First-principles data

tetragonal CoSrGe3 (space group I4mm)
functional: DFT (r2SCAN)
volume: 18.8 Å³ per atom

hexagonal OsWB4 (space group P-6m2)
functional: DFT (r2SCAN)
shear modulus: 246.9 GPa
Young's modulus: 595 GPa

Hf3MnN (space group Cmcm), j: 1.0, double counting: fixed, kelvin: 600
functional: r2SCAN+DMFT at 600 K with J = 1 eV and a fixed double counting, paramagnetic
paramagnet's gap by DMFT: 0.0 eV
largest instantaneous local moment along one axis by DMFT: 3.03 μB

tetragonal Cr3P (space group I-4)
functional: DFT (r2SCAN)
bulk modulus: 109 GPa

orthorhombic KGe3As3 (space group Pnma)
functional: r2SCAN+rVV10
formation energy: -0.25 eV per atom

orthorhombic Be2MgSe3 (space group Cmc21)
functional: r2SCAN+rVV10
volume: 19.7 Å³ per atom

tetragonal Ru5WSi4 (space group P4/mmm)
functional: PBEsol+DMFT at 600 K with a fixed double counting, paramagnetic
paramagnet's gap by DMFT: 0.0 eV
mass enhancement by DMFT: 1.06
electronic heat capacity coefficient γ by DMFT, per formula unit: 6.8 mJ/(mol K²)
instantaneous local moment by DMFT: 1.446 μB
lasting local moment by DMFT: 0.04 μB

covellite CuS (space group P63/mmc)
functional: DFT (r2SCAN)
density: 4.73 g/cm³
energy above competing phases: 8 meV/atom
cohesive energy: 3.71 eV/atom
states at Fermi level: 0.28 per eV per atom
expt.: density 4.7 g/cm³ (covellite, specific gravity), cohesive energy 670.2 kJ/mol, or 3.473 eV per atom (298 K)

rock-salt NaF (space group Fm-3m)
functional: diffusion Monte Carlo on cohesion (with LDA's fixed nodes)
cohesive energy by diffusion Monte Carlo: 3.99 eV per atom
expt.: cohesive energy 761 kJ/mol (heats of formation)

orthorhombic MoVSc (space group Imma)
functional: DFT (r2SCAN)
magnetic moment: 0.00 μB per atom

monoclinic MnCuTeO6 (space group Pc), (100) surface plane
functional: DFT (r2SCAN)
surface energy: 1.10 J/m²

cubic Zr2La2O7 (space group Fd-3m)
functional: derived from the RPA on formation and cohesion (on r2SCAN's orbitals)
formation energy per O atom by the RPA: -5.88 eV

tetragonal CuPr4S3 (space group I4/mmm), (100) surface plane
functional: DFT (r2SCAN)
work function: 2.79 eV

α-Mg2SiO4
functional: diffusion Monte Carlo on cohesion (with LDA's fixed nodes)
cohesive energy by diffusion Monte Carlo: 5.852 eV per atom

orthorhombic Mg3Cs2Te4 (space group Ibam)
functional: r2SCAN+rVV10
shear modulus: 12 GPa
Young's modulus: 29 GPa

Na2S (space group Pnma)
functional: r2SCAN+rVV10
density: 2.08 g/cm³
energy above competing phases: 29 meV/atom
cohesive energy: 3.02 eV/atom
expt.: Na2S (C1, Fm-3m): density 1.856 g/cm³; Na2S (antifluorite, Fm-3m): cohesive energy 207.4 kcal/mol

Ni2In-type GaPtMn
functional: PBEsol+DMFT at 600 K with a fixed double counting
magnetic ions' share of the states at the poorer edge of the gap by DMFT, taken as 0 if there is no gap or a wide band sets it: 0.00 %
mean lasting moment of the Mn atoms by DMFT: 3.73 μB

orthorhombic Ni2La2Ge (space group Immm), (001) surface plane, no spin
functional: DFT (r2SCAN)
surface energy: 0.90 J/m²

alpha-Li3BO3, (21-1) surface plane
functional: r2SCAN+rVV10
surface energy: 0.79 J/m²

tetragonal Mn2LaGe2 (space group I4/mmm)
functional: DFT (r2SCAN)
magnetic moment: 0.00 μB per atom
expt.: saturation moment per atom 0.6 μB (ThCr2Si2 type, powder, 4.2 K, at 20 kOe, Faraday method)

rhombohedral GaFe (space group R-3m)
functional: PBEsol+DMFT at 600 K with a fixed double counting
magnetic ions' share of the states at the poorer edge of the gap by DMFT, taken as 0 if there is no gap or a wide band sets it: 0.00 %
mean lasting moment of the Fe atoms by DMFT: 1.41 μB

Sr3Si4P6 (space group P21/m)
functional: DD-r2SCANH with spin-orbit coupling
excess of the least direct gap over the band gap by DD-r2SCANH: 0.00 eV

ScGa7N8 (space group Cm)
functional: hybrid DFT (HSE06)
computed band gap: 3.38 eV

monoclinic OsAsP (space group P2/m)
functional: DFT (r2SCAN)
volume: 15.9 Å³ per atom